N12 gives PtNiSi (space group P3m1) (+2.4% [1-100] uniaxial strain) (remark: doubtful: it relaxed to a cell whose proportions differ from the given one's by over 8%) an electronic DOS in a window of about ±0.2 eV centered on the Fermi energy of 0.451 states/eV per atom, a strain-induced change in total energy of 2.211 meV per atom and a uniaxial stress (tension positive) of 2.187 GPa.

DFT (PBEsol) gives NiAg5 (space group Cmmm) an electronic DOS in a window of about ±0.2 eV centered on the Fermi energy of 0.389 states/eV per atom.

DFT-LDA predicts that Ti2Nb4N3 (space group Cm) has an electronic DOS in a window of about ±0.2 eV centered on the Fermi energy of 0.380 states/eV per atom.

r²SCAN+rVV10 predicts that SrAg2Au2 (space group I4/mmm) has an electronic DOS in a window of about ±0.2 eV centered on the Fermi energy of 0.382 states/eV per atom.

r2SCAN meta-GGA predicts that TiNb2CN2 (space group Amm2) has an electronic DOS in a window of about ±0.2 eV centered on the Fermi energy of 0.682 states/eV per atom, a direction-averaged Drude plasma frequency of 3.994 eV and a product of resistivity and electron mean free path, averaged over directions of 10.41 10⁻¹⁶ Ω m².

HSEsol+SOC gives PdSi (palladium monosilicide) (space group P4/nmm) an electronic DOS in a window of about ±0.2 eV centered on the Fermi energy of 0.185 states/eV per atom and a mean carrier speed at the Fermi energy of 8.799 10⁵ m/s.

DFT (PBEsol) predicts that RhGa (space group Pm-3m) (fixed CoGa cell) has an electronic DOS in a window of about ±0.2 eV centered on the Fermi energy of 0.300 states/eV per atom and a mean carrier speed at the Fermi energy of 5.599 10⁵ m/s.

DFT (PBEsol) predicts that CaTiN2 (space group R-3m) has an electronic DOS in a window of about ±0.2 eV centered on the Fermi energy of 0.031 states/eV per atom, a shear modulus (VRH average) of 143.0 GPa, a Hill-averaged Young's modulus of 343.6 GPa, an elastic stiffness c11 of 377.6 GPa, an elastic stiffness c12 of 99.77 GPa and an elastic stiffness c13 of 88.91 GPa.